formula	symmetry	system	theory	remark	E_f [eV]
CsLaSTe	R3m	neutral Cs vacancy, 28-atom cell, from the pure elements	r²SCAN+rVV10	-	3.3
TiMoAuAl	Pmmm	neutral He interstitial, 32-atom cell, from the pure elements	BEEF-vdW	doubtful: it includes the strain energy of another functional's geometry	4.6
CoNiCuAl2	P3m1	neutral Cu vacancy, 30-atom cell, from the pure elements	DFT (PBEsol)	-	1.9
intermetallic Ti4Ir3	P6_3/m	Ir_Ti (q = 0) defect (next to 5 Ir and 7 Ti), Ti-rich environment, 28 atoms per supercell	BEEF-vdW	doubtful: it includes the strain energy of another functional's geometry	1.2